Simulation summary

According to HSE, an O vacancy (charge +1; the missing O was bonded to 3 In; nearest metals In at 1.9 Å, In at 2.0 Å, In at 2.2 Å, Zn at 3.1 Å and In at 3.2 Å) in amorphous InGaZnO4 (remark: not checked against measurements; a learned potential made the glass; it may ionize in a larger cell) has a relative energy referenced to the average of the two adjacent charge states (if positive, not stable at any Fermi level) of 0.45 eV.